When Hf2LiIn in P4/mmm is calculated with PET-OMat-S (machine-learned potential), the formation energy is 0.11 eV per atom.